Computed values

MgHg3Se2Te2 (space group Pmm2), Al substituting for Hg (next to 2 Se and 2 Te), 1 in 12 by BEEF-vdW → theoretical gap between filled and empty levels 0.000 eV
ScRe<sub>2</sub> (space group P6<sub>3</sub>/mmc) by DFT (PBEsol) → density of states within about 0.4 eV of the Fermi level 0.709 states/eV per atom
WFe3Si2 (space group P4/mmm) by AM05 → theoretical band gap 0.00 eV
BaAu2GaGe (space group P4/nmm), (100) surface, 9.2 Å film by DFT (r2SCAN) → theoretical band gap 0.00 eV
NiAlGe (space group F-43m), (110) facet, 5.9 Å thick film by SG4 (remark: doubtful: it includes the strain energy of another functional's geometry) → surface energy 1.61 J/m2
CsCl-type VRu, Lu<sub>V</sub> center, substituted fraction x = 1/16 by r²SCAN+SOC → substitution energy -0.01 eV
hexagonal Nb<sub>5</sub>Si<sub>3</sub>, Bi<sub>Si</sub> center, substituted fraction x = 1/12 by DFT (LDA) → density of states within about 0.4 eV of the Fermi level 0.625 states/eV per atom
BaLaNO (space group R3m), (11-20) surface, 7.5 Å film by PBEsol+D3 → theoretical band gap 1.07 eV
Sr2Ag4GaSn3 (space group C222), Sb substituting for Sn (4-fold site), 1 in 9 by DFT (PBEsol) (remark: doubtful: the k-mesh, or the interpolation on it, may be too coarse) → lattice constant a 6.403 Å, lattice constant b 6.413 Å, lattice constant c 11.62 Å
PtPdSe<sub>4</sub> (space group C2/m), two-dimensional crystal, 2L by r²SCAN+D3(BJ) → work function 5.13 eV
Ga<sub>3</sub>Al<sub>2</sub>P<sub>5</sub> (space group Imm2), (100) facet, 3.9 Å thick film by DFT (PBEsol) → surface energy 0.76 J/m2
CuInAl<sub>4</sub>O<sub>8</sub> (space group F-43m), neutral Cu<sub>In</sub> center, 56 atoms per supercell by DFT (r2SCAN) → mean outward shift of the defect site's first shell of neighbours -0.010 Å, largest shift of a host atom 0.054 Å
Ba<sub>2</sub>Sr<sub>7</sub> (space group P-3m1), (10-11) facet, 10.5 Å thick film by MACE-MPA-0 (machine-learned potential) → surface energy 0.29 J/m2
delta-Al<sub>3</sub>Ni<sub>2</sub>, Cu<sub>Ni</sub> center, substituted fraction x = 1/18 by DFT (PBEsol) → density of states within about 0.4 eV of the Fermi level 0.266 states/eV per atom
Hf<sub>2</sub>PtSe<sub>3</sub>Te<sub>3</sub>, neutral V<sub>Te</sub> center (site 1 of 3) in a sheet, 27 atoms per supercell, pure elements as reference by PET-MAD-S 1.6 (machine-learned potential) → formation energy 1.27 eV
Sr3Ag2Ga7 (space group C2/m), neutral Ag vacancy, 36-atom cell, from the pure elements by r²SCAN+D3(BJ) → formation energy 0.55 eV